W₃Mo₅N₈ (No. 8), +3% biaxial strain in the (001) plane / PET-OMat-S (machine-learned potential) / energy relative to the unstrained structure: 26.67 meV atom⁻¹ / average in-plane stress (σ_xx + σ_yy)/2 (tensile > 0): 13.57 GPa